orthorhombic RhPt5In2 in Pbam, neutral rhodium-on-indium antisite defect (Rh(In)), 32-atom simulation cell by DFT-r2SCAN => mean outward shift of the defect site's first shell of neighbours -0.050 Å, largest shift of a host atom 0.068 Å
RuSn2 in I4/mcm, (100) surface, 15.9 Å film by vdW-DF-cx => density of states within about 0.2 eV of the Fermi level 0.723 states/eV per atom
Zr2Ti3C5 in Immm, (010) surface, 8.9 Å film by DFT-PBEsol => work function 4.3 eV
monoclinic Cd4HgS4Te in Cm, (010) face, 4.2 Å slab by DFT-HSE06 => surface energy 0.2 J/m²
orthorhombic Ba2CaF6 in Immm, (010) face, 11.9 Å slab by DFT-r2SCAN => electron affinity 2.7 eV
K2NiF4-type Ba2SnO4, substitutional germanium on the oxygen site (Ge(O)) (next to 1 Sn), substituted fraction x = 1/20 by PBEsol+D3(BJ) (remark: doubtful) => computed widest gap near the Fermi level 0.853 eV
L21 NbCo2Al, substitutional silver on the niobium site (Ag(Nb)), substituted fraction x = 1/8 by DFT-PBEsol => substitution energy 1.5 eV
tetragonal Sc2RuZn4 in P4/nmm, substitutional copper on the zinc site (Cu(Zn)), substituted fraction x = 1/16 by DFT-r2SCAN => substitution energy 0.4 eV
Y3Pd8Cu in Cm by DFT-r2SCAN => density of states within about 0.4 eV of the Fermi level 0.489 states/eV per atom
tetragonal Fe5Co3PdNi in P4mm by SevenNet-l3i5 (machine-learned potential) => bulk modulus 154 GPa
tetragonal Ca2PdZn4Si3 in P-4m2, substitutional aluminum on the zinc site (Al(Zn)) (site 1 of 3), substituted fraction x = 1/12 by DFT-r2SCAN => density of states within about 0.4 eV of the Fermi level 0.280 states/eV per atom
hexagonal Ti3FeAl3Si2 in P-62m by DFT-PBEsol => elastic constant C33 213.4 GPa, elastic constant C44 112.8 GPa, Poisson's ratio (Hill average) 0.254
NiAlGe in F-43m, (110) surface, 9.9 Å film by DFT (LDA) (remark: doubtful: it includes the strain energy of another functional's geometry) => surface energy 1.6 J/m²
monoclinic Rh2ZnB in P21/m, neutral boron vacancy (V(B)), 32-atom supercell, referenced to the pure elements by DFT-PBEsol => formation energy 1.9 eV
trigonal MgLaCuP2 in P3m1, (11-20) face, 8.2 Å slab by DFT-PBEsol => surface energy 1.0 J/m²
monoclinic Ba2BiTaO6, substitutional ruthenium on the tantalum site (Ru(Ta)), substituted fraction x = 1/4 by DFT-r2SCAN => substitution energy 7.2 eV
orthorhombic Ru3PtNi2 in Pmma, (100) face, 5.6 Å slab by DFT-HSE06 => density of states within about 0.2 eV of the Fermi level 0.942 states/eV per atom
triclinic NaH4O2I in P-1, substitutional tellurium on the iodine site (Te(I)), substituted fraction x = 1/6 by DFT-PBEsol => substitution energy 2.6 eV
rhombohedral Y2Sc5InN8 in R3m, neutral nitrogen vacancy (V(N)) (site 6 of 8), 48-atom supercell, referenced to the pure elements by DFT-HSE06 (remark: doubtful: it includes the strain energy of another functional's geometry) => formation energy 2.2 eV
tetragonal Lu2Cu2In in P4/mbm, (100) face, 3.6 Å slab by DFT-HSE06 (remark: doubtful: it includes the strain energy of another functional's geometry) => surface energy 1.3 J/m²
triclinic K2MnHgCl6 in P-1, (110) face, 10.8 Å slab by HISS (remark: not the ground state) => ionization energy 7.7 eV
orthorhombic LaAuS2 in Pmma, (001) face, 11.5 Å slab by DFT-r2SCAN => electron affinity 3.5 eV
Sr6IrRh in Amm2 by DFT-r2SCAN => lattice constant a 10.00 Å, lattice constant b 4.267 Å, lattice constant c 13.90 Å
orthorhombic Pt7Cu5 in Pmm2, neutral hydrogen in an interstitial position (H(i)), 36-site supercell, μ_Cu at the Cu-rich limit by DFT-HSE06 (remark: doubtful: it includes the strain energy of another functional's geometry) => formation energy 0.2 eV